Computed values

According to r²SCAN+rVV10//rev-vdW-DF2, VBr3 in R-3, No. 148 (remark: not checked against measurements; open d shells are described poorly without a U) has a harmonic enthalpy of formation at 298 K (from solid V and Br2 gas at 1 bar) of -1.388 eV/atom. According to r²SCAN+rVV10, ZrO2 in the polar orthorhombic Pca2_1 structure with Al replacing 6.25% of the cations and O vacancies on 1.56% (compensating) and 3.12% (uncompensated) of the O sites (stress-free, one quasi-random Zr30Al2O61 cell, uniform polarization reversal with oxygen crossing the cation planes, through Pbcm) (remark: not checked against measurements) has a switching barrier of 139.1 meV per formula unit, an energy of the reversed state relative to the start, with the dopants left in place of 57.7 meV per formula unit and a spontaneous polarization (half the charge switched along c) of 71.0 μC/cm².